transition-state theory on HSE06-D3(BJ)//r2SCAN+rVV10 gives the reaction O-[C3H9Si]* + TaCl5 → O-TaCl4* + [C3H9Si]Cl at a full inhibitor layer of (dimethylamino)trimethylsilane (bound by SiMe3(NMe2) + H* → SiC3H9* + C2H7N; 2.8 per nm²), less one molecule per cell, on a-SiO2 (4.1 OH/nm²) (cell footprint 1.45 nm², gas pressure set to 10 Pa) (remark: not checked against measurements; one patch of a glass that a learned potential made; the slab has a lower form; with estimated vibrations) a log10 of the rate constant from the adsorbed state in s⁻¹ at 400 °C of -0.8.